Calculated properties

Ba2ZnBi3 (Pmm2) by r2SCAN+rVV10 -> density of states at the Fermi energy 0.54 per eV per atom
TaW3Mo8 (Cmmm) by r²SCAN -> density of states at the Fermi energy 0.46 per eV per atom
BaMn2C2 (I4/mmm) by r²SCAN -> density of states at the Fermi energy 0.22 per eV per atom
Ni2Au2In (P4/mbm) by r²SCAN -> density of states at the Fermi energy 0.46 per eV per atom
VFeAs2 (Pmn2_1) by r²SCAN -> density of states at the Fermi energy 0.25 per eV per atom
Ba8As5Se (I-4) by r2SCAN+rVV10 -> density of states at the Fermi energy 0.81 per eV per atom
Zr12PtIn3 (P4/mmm) by r²SCAN -> density of states at the Fermi energy 1.01 per eV per atom
Mn2WAl (Fm-3m) by r²SCAN -> density of states at the Fermi energy 0.38 per eV per atom
Ag2Au8Ga (C2/m) by r²SCAN -> density of states at the Fermi energy 0.27 per eV per atom
Mn2CoB2 (Cmmm) by r²SCAN -> density of states at the Fermi energy 0.34 per eV per atom
V12P7 (P-6) by r²SCAN -> density of states at the Fermi energy 0.49 per eV per atom
Ti11PdP8 (Pbam) by r²SCAN -> density of states at the Fermi energy 0.56 per eV per atom
Y6Pt2Al (Immm) by r²SCAN -> density of states at the Fermi energy 0.74 per eV per atom
Sr2CuAuAs2 (P-6m2) by r²SCAN -> density of states at the Fermi energy 0.019 per eV per atom
Ag3RuBr6Cl2 (C2/m) by r2SCAN+rVV10 -> density of states at the Fermi energy 0.39 per eV per atom
MgIr5 (R32) by r²SCAN -> density of states at the Fermi energy 1.17 per eV per atom